{"compound": "NbCo3", "space_group": "I4/mmm", "system": "P = 6 GPa", "method": "DFT (PBEsol)", "magnetic moment per atom [μ_B/atom]": 0.43, "experiment": "NbCo3 (C15, Fd-3m) at ambient pressure: saturation moment per atom = 0.128 μB"}
{"compound": "Nb3Al2", "space_group": "P4/mbm", "method": "hybrid DFT (HSE06)", "remark": "doubtful: it includes the strain energy of another functional's geometry", "formation energy [eV per atom]": -0.38}
{"compound": "Sc2Pt8P", "space_group": "P4/mmm", "system": "P = 3 GPa", "method": "N12", "volume [Å³/atom]": 15.2}
{"compound": "Na6HgSn2", "space_group": "C2/m", "method": "DFT (PBEsol)", "volume [Å³/atom]": 28.3}
{"compound": "Mg4Nb2O9", "space_group": "P3", "method": "hybrid DFT (HSE06)", "calculated min. direct gap [eV]": 3.845, "ΔE vs. P-3c1 order [meV/atom]": 105.3}
{"compound": "TiCl3", "system": "sheet, +1% uniaxial strain along a shortest lattice vector", "method": "DFT (r2SCAN)", "remark": "doubtful: the gap is so narrow that the bands may be crossed or inverted", "calculated bandgap [eV]": 0.13}
{"compound": "ZnHfNbC", "space_group": "P2/m", "system": "lattice parameters set to MgHfNbC values", "method": "DFT (r2SCAN)", "Debye temperature derived from elastic moduli [K]": 328.9}
{"compound": "ScCd3AlO6", "space_group": "R3m", "method": "DFT (PBEsol)", "m_h* (harmonic average over directions) [m0]": 3.356}
{"compound": "V2MoSi2", "space_group": "P4/mbm", "method": "DFT (r2SCAN)", "formation energy [eV per atom]": -0.46}
{"compound": "Co2Pt5Pd3Si5", "space_group": "R3m", "method": "PET-OMat-S (machine-learned potential)", "formation energy [eV per atom]": -0.22}
{"compound": "NbVI6", "space_group": "P-31m", "method": "DFT (r2SCAN)", "maximum site-projected spin moment [μB]": 2.459}
{"compound": "Sr4CaZn", "space_group": "P4/mmm", "method": "optPBE-vdW", "D(E) averaged from about 0.2 eV below to about 0.2 eV above E_F [states/eV per atom]": 1.177}
{"compound": "CaIn2SrCl6", "space_group": "R3", "method": "r2SCAN0", "calculated min. direct gap [eV]": 5.601}
{"compound": "SnSi7", "space_group": "I-42m", "system": "on the lattice of GeSi7", "method": "CHGNet 0.3.0 (machine-learned potential)", "remark": "without LO-TO splitting", "highest-frequency Γ mode without LO–TO splitting [cm⁻¹]": 465}
{"compound": "BeHg3S4", "space_group": "P-43m", "system": "biaxial ε_∥ = +2.4%, (001) plane", "method": "hybrid DFT (HSE06)", "volume [Å³/atom]": 22.9}
{"compound": "GaAsO3", "space_group": "R3m", "method": "hybrid DFT (HSE06)", "calculated bandgap [eV]": 4.29}
{"compound": "CaGeTe2O8", "space_group": "R-3m", "method": "SCAN", "remark": "doubtful: it includes the strain energy of another functional's geometry", "formation energy [eV per atom]": -1.32}
{"compound": "BiInSe3", "space_group": "R3m", "method": "PET-OMat-S+D3(BJ) (machine-learned potential)", "volume [Å³/atom]": 26.6}
{"compound": "TiW2NiSi4", "space_group": "Pm", "system": "+2.4% uniaxial strain along [010]", "method": "DFT (PBEsol)", "volume [Å³/atom]": 13.6}
{"compound": "Sr2CaB6O12", "space_group": "R-3", "system": "on the lattice of Ba2CaB6O12", "method": "r2SCANh", "calculated min. direct gap [eV]": 6.606, "50th-percentile optical transition energy [eV]": 12.90}
{"compound": "SbAsTe3", "space_group": "C2/m", "method": "PET-OMAD-S+D3(BJ) (machine-learned potential)", "arithmetic mean of the Voigt and Reuss shear moduli [GPa]": 20.87, "Hill-averaged Young's modulus [GPa]": 55.08, "ν_H": 0.320}
{"compound": "SrIn2O4", "space_group": "R-3m", "method": "SCAN+rVV10", "remark": "doubtful: it includes the strain energy of another functional's geometry", "formation energy [eV per atom]": -2.16}
{"compound": "MgHf4Co5", "space_group": "P4/mmm", "method": "DFT (r2SCAN)", "D(E) averaged from about 0.2 eV below to about 0.2 eV above E_F [states/eV per atom]": 0.971}
{"compound": "Mo2S2SeTe", "space_group": "P21/m", "method": "PET-OMat-S (machine-learned potential)", "remark": "doubtful: it relaxed to a cell whose proportions differ from the given one's by over 8%", "volume [Å³/atom]": 24.2}
{"compound": "TiW2CrN4", "space_group": "P3m1", "system": "biaxial ε_∥ = -2.4%, (0001) plane", "method": "DFT (r2SCAN)", "volume [Å³/atom]": 9.3}
{"compound": "Mn2IrAl2B2", "space_group": "Cmmm", "method": "DFT (r2SCAN)", "remark": "doubtful: it includes the strain energy of another functional's geometry", "formation energy [eV per atom]": -0.55}
{"compound": "Ta5W4Ni", "space_group": "P4/mmm", "method": "PET-OMat-S (machine-learned potential)", "arithmetic mean of the Voigt and Reuss shear moduli [GPa]": 65.32, "Hill-averaged Young's modulus [GPa]": 178.8, "elastic stiffness c11 [GPa]": 321.4, "elastic stiffness c12 [GPa]": 190.1, "elastic stiffness c13 [GPa]": 173.2, "elastic stiffness c33 [GPa]": 323.4}
{"compound": "Mg2Y3Sn", "space_group": "P-3m1", "method": "PET-OMat-S (machine-learned potential)", "elastic stiffness c44 [GPa]": 20.18, "ν_H": 0.301, "polycrystalline longitudinal elastic wave velocity v_l [km/s]": 4.105, "polycrystalline transverse sound velocity [km/s]": 2.191, "Debye temperature derived from elastic moduli [K]": 243.9}
{"compound": "CrRu3", "space_group": "Pm-3m", "method": "LAK", "formation energy [eV per atom]": 0.27}
{"compound": "Li2MgSnTe4", "space_group": "I-4", "method": "hybrid DFT (HSE06)", "formation energy [eV per atom]": -0.79}
{"compound": "Hf3CoO", "space_group": "Cmcm", "method": "DFT (r2SCAN)", "D(E) averaged from about 0.2 eV below to about 0.2 eV above E_F [states/eV per atom]": 0.455}
{"compound": "B2 AgCd", "system": "biaxial ε_∥ = +1.5%, (001) plane", "method": "PET-OMat-S (machine-learned potential)", "frequency of the lowest Γ-point optical mode (negative values denote imaginary frequencies) [cm⁻¹]": 116.3}